Simulation summary

Crystal	System	Method	Result
the transition state of the gas-phase oxidative addition Ir(Me-amd)(CO)2 + CH3CH2I → Ir(Me-amd)(C2H5)I(CO)2	singlet path; Me-amd: N,N'-dimethylacetamidinate	ωB97X-D3(BJ)	magnitude of the imaginary vibrational frequency 470 cm-1; q_Hirshfeld (first reactant fragment) -0.04 e
transition state of the gas-phase abstraction reaction between ScBr3 and CH3 to give ScBr2 and CH3Br	doublet path	ωB97X-D3(BJ)	magnitude of the imaginary vibrational frequency 493 cm-1; Sc–C distance for the extra bond between the two reactants 4.04 Å; MBO(Sc–C) for the additional bond between reactants 1 and 2 0.17; q_Hirshfeld (first reactant fragment) -0.07 e; α minus β electron population on the first reactant's atoms 0.54
the transition state of the gas-phase abstraction Pt(acac)2 + NH2 → Pt(CH3C(O)CHC(CH2)O)(acac) + NH3	doublet path; acac: acetylacetonate	ωB97X-D3(BJ)	magnitude of the imaginary vibrational frequency 1787 cm-1; q_Hirshfeld (first reactant fragment) 0.02 e; α minus β electron population on the first reactant's atoms 0.43
gas-phase ligand-exchange TS for TaCl5 + Ga(CH3)3 → Ta(CH3)Cl4 + Ga(CH3)2Cl	singlet path, step 1 of 2	ωB97X-D3(BJ)	magnitude of the imaginary vibrational frequency 21 cm-1; q_Hirshfeld (first reactant fragment) 0.18 e
transition state of the gas-phase protolysis Cu(iPr-amd) + (CH3)3CNH2 → Cu((CH3)3CNH) + HiPr-amd	singlet path; HiPr-amd: N,N'-diisopropylacetamidine, iPr-amd: N,N'-diisopropylacetamidinate	ωB97X-D3(BJ)	magnitude of the imaginary vibrational frequency 1352 cm-1; q_Hirshfeld (first reactant fragment) 0.11 e
transition structure for Ru(CH2CHCH2)2(SiH2Cl)Cl formation from Ru(CH2CHCH2)2 and SiH2Cl2 by gas-phase oxidative addition	singlet path, step 2 of 2	ωB97X-D3(BJ)	magnitude of the imaginary vibrational frequency 163 cm-1; Ru–H distance for the extra bond between the two reactants 1.81 Å; MBO(Ru–H) for the additional bond between reactants 1 and 2 0.31; C–Si distance for the extra bond between the two reactants 2.41 Å; MBO(C–Si) for the additional bond between reactants 1 and 2 0.39; q_Hirshfeld (first reactant fragment) 0.17 e
transition state for the gas-phase protolysis reaction Pt(CH2CHCH2)2 + CH3CH2OH → Pt(CH2CHCH2)(CH3CH2O) + CH3CHCH2	singlet path	ωB97X-D3(BJ)	magnitude of the imaginary vibrational frequency 1267 cm-1; q_Hirshfeld (first reactant fragment) 0.09 e
transition state for the gas-phase protolysis reaction Sn(CH3)4 + N2H4 → Sn(NH2NH)(CH3)3 + CH4	singlet path	ωB97X-D3(BJ)	magnitude of the imaginary vibrational frequency 1012 cm-1; q_Hirshfeld (first reactant fragment) -0.10 e
the transition state of the gas-phase protolysis Pt(MeCp)(CH3)F2 + HF → Pt(MeCp)F3 + CH4	singlet path	ωB97X-D3(BJ)	magnitude of the imaginary vibrational frequency 946 cm-1; Pt–H distance for the extra bond between the two reactants 1.87 Å; MBO(Pt–H) for the additional bond between reactants 1 and 2 0.13; q_Hirshfeld (first reactant fragment) 0.21 e
gas-phase ligand-exchange TS for RuF5 + SiH(CH3)3 → RuHF4 + SiF(CH3)3	quartet path	ωB97X-D3(BJ)	magnitude of the imaginary vibrational frequency 207 cm-1; Ru–Si distance for the extra bond between the two reactants 2.97 Å; MBO(Ru–Si) for the additional bond between reactants 1 and 2 0.18; q_Hirshfeld (first reactant fragment) -0.27 e; α minus β electron population on the first reactant's atoms 3.01
transition state of the gas-phase insertion Ti(N(CH3)2)2Cl2 + SiCl2 → Ti(N(CH3)2)2(SiCl3)Cl	singlet path	ωB97X-D3(BJ)	magnitude of the imaginary vibrational frequency 161 cm-1; q_Hirshfeld (first reactant fragment) 0.10 e
transition state for the gas-phase protolysis reaction SiH3CH3 + H2 → SiH4 + CH4	singlet path	ωB97X-D3(BJ)	magnitude of the imaginary vibrational frequency 1667 cm-1; Si–H distance for the extra bond between the two reactants 1.64 Å; MBO(Si–H) for the additional bond between reactants 1 and 2 0.33; q_Hirshfeld (first reactant fragment) 0.04 e